{"formula": "diamond-cubic Ge", "sg": "No. 227", "case": "B–H defect pair (B_Ge–H_i), C3v-symmetric defect of charge 0, computed at the measured unit-cell dimensions", "xc": "DFT-r2SCAN", "defect bond length d_B-H from a single-k-point calculation in the 64-site supercell [Å]": 1.300, "total spin magnetic moment [μ_B]": 0}
{"formula": "gaseous borane (BH3)", "case": "B atom (bonded to 3 H), gas phase, single molecule", "xc": "r2SCAN+rVV10", "interatomic distance between bonded B and H atoms [Å]": 1.19}